With DFT-r2SCAN, we obtain for Fe₂Co₂Al₇ (C2/m, No. 12) a net magnetization of 0.46 μB per atom.
With DFT-r2SCAN, we obtain for La₅Se₇ (C2/m, No. 12) a net magnetization of 0.00 μB per atom.
Calculations on Bi₂Ru₂O₇ (Fd3̄m, No. 227) with DFT-PBEsol yield a net magnetization of 0.00 μB per atom.
With r²SCAN+rVV10, we obtain for Co (Fm-3m) a net magnetization of 1.84 μB per atom. As measured, Co (Fm-3m) has a saturation moment per atom of 1.7 μB (fcc, bulk phase value).
With DFT-PBEsol, we obtain for HfTiAl (P6₃/mmc, No. 194) a net magnetization of 0.00 μB per atom.
Calculations on K2InSb (Pbcm) with DFT-r2SCAN yield a net magnetization of 0.00 μB per atom.
With r²SCANh, we obtain for GeV₃O₉ (P4/ncc, No. 130) a net magnetization of 0.00 μB per atom.
Calculations on Ag₂ZrF₇ (Cmcm, No. 63) with PBE0 yield a net magnetization of 0.00 μB per atom.
With B3LYP, we obtain for chalcopyrite AgAlS₂ a net magnetization of 0.00 μB per atom.
Calculations on cubic K₂Sn₂O₃ with HSEsol yield a net magnetization of 0.00 μB per atom.
Calculations on NdCoSi₂ (Cmcm, No. 63) with DFT-r2SCAN (remark: 4f moments left out) yield a net magnetization of 0.00 μB per atom.
Calculations on Ag₂GeTe₂Se (Cmc2₁, No. 36) with DFT-r2SCAN yield a net magnetization of 0.00 μB per atom.
Calculations on Sr₃Au₄Ge₄ (Immm, No. 71) with DFT-r2SCAN yield a net magnetization of 0.00 μB per atom.
Calculations on ZrTa₂N (I4/mmm, No. 139) with DFT-r2SCAN yield a net magnetization of 0.00 μB per atom.
With r²SCAN+rVV10, we obtain for YNiGe₂ (Cmcm, No. 63) a net magnetization of 0.00 μB per atom.
Calculations on ZrRhGe (Pnma) with DFT-r2SCAN yield a net magnetization of 0.00 μB per atom.
With DFT-r2SCAN, we obtain for ThCr2Si2-type KNi2Se2 (I4/mmm) a net magnetization of 0.47 μB per atom.
Calculations on Ba2CuO2Br (R-3m) with DFT-HSE06 yield a net magnetization of 0.00 μB per atom.
With r²SCAN+D4, we obtain for Nb₂PS₁₀ (P2₁2₁2, No. 18) a net magnetization of 0.00 μB per atom.
Calculations on Cs₄Fe₂O₅ (C2/c, No. 15) with r²SCAN+U+rVV10 yield a net magnetization of 0.00 μB per atom.
With DFT-r2SCAN, we obtain for MgCd₂Te₃ (Cc, No. 9) a net magnetization of 0.00 μB per atom.
Calculations on V₂Si (Pnma, No. 62) with DFT-PBEsol yield a net magnetization of 0.00 μB per atom.
Calculations on Ca₃SnF₂ (Pnma, No. 62) with DFT-r2SCAN yield a net magnetization of 0.00 μB per atom.
With DFT-r2SCAN, we obtain for Nd₂Ga₇ (Fm3̄m, No. 225) (remark: 4f moments left out) a net magnetization of 0.00 μB per atom.